Computed values

compound & space group & method & remark & mixing enthalpy with respect to Immm PbSn$_2$Te$_3$ and Immm PbSn$_2$Se$_3$ [meV per atom] \\
\hline
ordered PbSn$_2$Te$_{1.5}$Se$_{1.5}$ & C2/m, #12 & HSE & doubtful: it includes the strain energy of another functional's geometry & 13.22 \\
Sn$_2$PbTe$_2$Se & C2, #5 & r²SCAN+rVV10 & doubtful: it includes the strain energy of another functional's geometry & 14.33 \\